DFT results

a single Ru adatom at a close-packed step of Ta(110) by transition-state theory on r2SCAN+rVV10 with PBEsol's prefactor (remark: this method missed its lab check on barriers; the program warned about an electronic state; the slab's magnetism may be an artefact) => hop frequency per pathway on the terrace at 25 °C 23 s⁻¹, hop frequency per pathway on the terrace at 100 °C 3400 s⁻¹, hop frequency per pathway on the terrace at 250 °C 1e+06 s⁻¹, hop frequency per pathway on the terrace at 400 °C 2.5e+07 s⁻¹